First-principles data

VNi3 (P63/mmc) was studied in r2SCAN meta-GGA, where its DOS near EF (about ±0.2 eV) equals 0.810 states/eV per atom.
Within SOGGA, cubic AlK2O6Ta (Fm-3m) (-4.5% uniaxial strain parallel to [001]) is found to have a DOS near EF (about ±0.2 eV) of 0.603 states/eV per atom, an energy relative to the unstrained structure of 24.19 meV/atom and a uniaxial normal stress (compression negative) of -15.49 GPa.
Within HSE06 hybrid DFT, cubic InS (Pm-3m) is found to have a DOS near EF (about ±0.2 eV) of 0.216 states/eV per atom and a ⟨vF⟩ of 12.23 10⁵ m/s.
trigonal PPb (P-3m1) was studied in optB88-vdW, where its DOS near EF (about ±0.2 eV) equals 0.636 states/eV per atom, its ⟨vF⟩ equals 6.923 10⁵ m/s, its elastic stiffness coefficient c11 equals 89.64 GPa, its elastic stiffness coefficient c12 equals 49.72 GPa, its elastic stiffness coefficient c13 equals 25.75 GPa and its elastic stiffness coefficient c33 equals 51.44 GPa.
Within HSE06 hybrid DFT, orthorhombic CoMo (Pnma) is found to have a DOS near EF (about ±0.2 eV) of 0.692 states/eV per atom.
monoclinic AsCsCu (C2/m) (-1.5% (100) biaxial strain, out-of-plane dimension fixed) was studied in HSE12s, where its DOS near EF (about ±0.2 eV) equals 0.311 states/eV per atom.
orthorhombic RuSiZr (Imm2) was studied in LAK, where its DOS near EF (about ±0.2 eV) equals 0.827 states/eV per atom.
orthorhombic AgCu4Ir3 (Pmm2) was studied in DFT (PBEsol), where its DOS near EF (about ±0.2 eV) equals 0.898 states/eV per atom.
Within r2SCAN meta-GGA, rhombohedral C4SiTa2Ti (R3m) is found to have a DOS near EF (about ±0.2 eV) of 0.212 states/eV per atom.
orthorhombic Ca2In (Cmc21) was studied in DFT (PBEsol) (remark: doubtful), where its DOS near EF (about ±0.2 eV) equals 0.547 states/eV per atom.
orthorhombic CoY (Cmcm) (lattice parameters set to YAl values) was studied in DFT (PBEsol), where its DOS near EF (about ±0.2 eV) equals 1.074 states/eV per atom, its ⟨vF⟩ equals 2.394 10⁵ m/s, its DOS spin polarization near EF equals -14.58 % and its maximum atom-resolved spin moment equals 0.990 μ_B.
trigonal C4SiTa2Zr (P3m1) was studied in r2SCAN-L, where its DOS near EF (about ±0.2 eV) equals 0.616 states/eV per atom.
tetragonal Bi2FeO6Ru (P4/mmm) (external pressure of 10 GPa) was studied in DFT-LDA, where its DOS near EF (about ±0.2 eV) equals 0.547 states/eV per atom, its DOS spin polarization near EF equals -33.10 % and its maximum atom-resolved spin moment equals 3.117 μ_B.
Within PBEsol+SOC, hexagonal N2NbZr (P-6m2) is found to have a DOS near EF (about ±0.2 eV) of 0.380 states/eV per atom.
monoclinic CCoMnSi2Y2 (Cm) (-2% uniaxial strain parallel to [001]) was studied in r2SCAN meta-GGA, where its DOS near EF (about ±0.2 eV) equals 0.395 states/eV per atom, its energy relative to the unstrained structure equals 3.710 meV/atom and its uniaxial normal stress (compression negative) equals -4.022 GPa.
Within DFT (PBEsol), MgHfCu4 (F-43m) is found to have a DOS near EF (about ±0.2 eV) of 0.354 states/eV per atom.
monoclinic Ag3Au2 (P2/m) was studied in DFT (PBEsol) (remark: doubtful: the k-mesh, or the interpolation on it, may be too coarse), where its DOS near EF (about ±0.2 eV) equals 0.246 states/eV per atom.
tetragonal CrPd3 (I4/mmm) ((001) in-plane biaxial strain of -0.8%) was studied in DFT (PBEsol), where its DOS near EF (about ±0.2 eV) equals 1.298 states/eV per atom, its DOS spin polarization near EF equals 55.06 %, its maximum atom-resolved spin moment equals 2.629 μ_B, its E_MAE (easy axis > 0) equals -0.015 meV/atom, its magnetocrystalline anisotropy energy density (positive for an easy axis) equals -0.166 MJ/m³ and its orbital moment m_orb of the most strongly magnetic element equals 0.030 μ_B.
Within r2SCAN+rVV10, tetragonal Ir5Ru4 (I4/mmm) is found to have a DOS near EF (about ±0.2 eV) of 0.854 states/eV per atom.
Within MS2, Ni2In (Cmcm) (-1.5% uniaxial strain along [100]) is found to have a DOS near EF (about ±0.2 eV) of 0.744 states/eV per atom.
tetragonal Ag4Mo (I4/mmm) was studied in HSE06 hybrid DFT, where its DOS near EF (about ±0.2 eV) equals 0.357 states/eV per atom.
Within DFT (PBEsol), tetragonal HgSeTe4Zn4 (I4mm) is found to have a DOS near EF (about ±0.2 eV) of 0.269 states/eV per atom.
orthorhombic NbV5 (Cmmm) ((001) in-plane biaxial strain of -1.5%) was studied in r2SCAN meta-GGA, where its DOS near EF (about ±0.2 eV) equals 1.624 states/eV per atom, its energy relative to the unstrained structure equals 5.306 meV/atom and its average in-plane stress (tensile positive) equals -4.004 GPa.
Within DFT (PBEsol), hexagonal Co2In (P63/mmc) is found to have a DOS near EF (about ±0.2 eV) of 1.838 states/eV per atom, a DOS spin polarization near EF of -67.84 % and a maximum atom-resolved spin moment of 1.432 μ_B.
Within DFT-LDA, hexagonal Ni3W (P63/mmc) is found to have a DOS near EF (about ±0.2 eV) of 0.923 states/eV per atom.
Zr2Mn (I4/mmm) was studied in LDA (VWN), where its DOS near EF (about ±0.2 eV) equals 1.442 states/eV per atom and its ⟨vF⟩ equals 2.337 10⁵ m/s.
orthorhombic Al4CuIr3 (Pmmm) was studied in DFT (PBEsol), where its DOS near EF (about ±0.2 eV) equals 0.375 states/eV per atom.
tetragonal Ge2Ta2W (P4/mbm) (+3% (001) biaxial strain, out-of-plane dimension fixed) was studied in DFT (PBEsol), where its DOS near EF (about ±0.2 eV) equals 0.610 states/eV per atom, its energy relative to the unstrained structure equals 41.71 meV/atom and its average in-plane stress (tensile positive) equals 13.09 GPa.
Within r2SCAN meta-GGA, orthorhombic Cd2Y (Cmcm) is found to have a DOS near EF (about ±0.2 eV) of 0.518 states/eV per atom.
monoclinic Ni2PtSi4Ti (Pm) (-2% uniaxial strain parallel to [001]) was studied in WC, where its DOS near EF (about ±0.2 eV) equals 0.567 states/eV per atom, its energy relative to the unstrained structure equals 1.889 meV/atom and its uniaxial normal stress (compression negative) equals -2.245 GPa.
CsCl-type AlPd (+0.5% uniaxial strain parallel to [111]) was studied in HISS, where its DOS near EF (about ±0.2 eV) equals 0.244 states/eV per atom, its ⟨vF⟩ equals 13.44 10⁵ m/s, its energy relative to the unstrained structure equals 0.220 meV/atom and its uniaxial normal stress (compression negative) equals 0.877 GPa.
monoclinic Cd3MgSe4 (C2/m) (+2% uniaxial strain parallel to [100]) was studied in DFT (PBEsol), where its DOS near EF (about ±0.2 eV) equals 0.143 states/eV per atom, its energy relative to the unstrained structure equals 2.084 meV/atom and its uniaxial normal stress (compression negative) equals 1.623 GPa.